Simulation summary

homogeneous gas reaction in which PtF$_{6}$ and SiCl$_{4}$ swap ligands to yield PtClF$_{5}$ and SiCl$_{3}$F
functional: PW6B95-D3(BJ)//ωB97X-D3(BJ)
remark: not checked against measurements; DFT didn't confirm the whole path; strong spin-orbit coupling is left out
enthalpy of the activated complex at 298 K relative to the separated-reactant asymptote (triplet route, elementary step 2 of 2): -48.5 kJ mol⁻¹

homogeneous gas reaction in which HfCl$_{4}$ and BBr$_{3}$ swap ligands to yield HfBrCl$_{3}$ and BBr$_{2}$Cl
functional: ωB97M-V//ωB97X-D3(BJ)
remark: not checked against measurements
enthalpy of the singlet transition state for step 1 of 2 relative to the separated reactants at 298 K: 7.1 kJ mol⁻¹

the gas-phase ligand exchange Ir(acac)(cod) + TiCl4 → Ir(cod)Cl + Ti(acac)Cl3, acac: acetylacetonate, cod: 1,5-cyclooctadiene
functional: r2SCAN-D4//ωB97X-D3(BJ)
remark: not checked against measurements
enthalpy of the singlet transition state for step 1 of 2 relative to the separated reactants at 298 K: -20.3 kJ mol⁻¹

homogeneous gas reaction in which SnH$_{2}$Cl$_{2}$ and AlH$_{3}$ swap ligands to yield SnH$_{3}$Cl and AlH$_{2}$Cl
functional: ωB97M-V//ωB97X-D3(BJ)
remark: not checked against measurements; part of the path wasn't followed, so the barrier may be higher
H(TS) − ΣH(isolated reactants) at 298 K for the singlet path: -48.6 kJ mol⁻¹

homogeneous gas reaction in which BBr$_{3}$ and Al(CH$_{3}$)$_{2}$Cl swap ligands to yield BBr$_{2}$Cl and Al(CH$_{3}$)$_{2}$Br
functional: r2SCAN-D4//ωB97X-D3(BJ)
remark: not checked against measurements
enthalpy of the singlet transition state for step 2 of 2 relative to the separated reactants at 298 K: -26.9 kJ mol⁻¹

the gas-phase ligand exchange MoO2(acac)2 + BH3 → MoH(O)2(acac) + BH2OC(CH3)(CHC(CH3)(O)), acac: acetylacetonate
functional: ωB97M-V//ωB97X-D3(BJ)
remark: not checked against measurements
enthalpy of the singlet transition state for step 2 of 2 relative to the separated reactants at 298 K: -13.5 kJ mol⁻¹

gas-phase reaction of Pt(CH$_{3}$)$_{2}$(COD) and AlI$_{3}$ yielding Pt(CH$_{3}$)(COD)I and Al(CH$_{3}$)I$_{2}$, cod: 1,5-cyclooctadiene
functional: PW6B95-D3(BJ)//ωB97X-D3(BJ)
remark: not checked against measurements; the saddle lies below the separated products; part of the path wasn't followed, so the barrier may be higher
H(TS) − ΣH(isolated reactants) at 298 K for the singlet path: -77.0 kJ mol⁻¹

gas-phase protolysis MoCp2Cl2 + HI → MoCpCl2I + CpH
functional: PW6B95-D3(BJ)//ωB97X-D3(BJ)
remark: the same calculation in ωB97M-V missed its lab check on activation energies
enthalpy of the singlet transition state for step 1 of 2 relative to the separated reactants at 298 K: 89.4 kJ mol⁻¹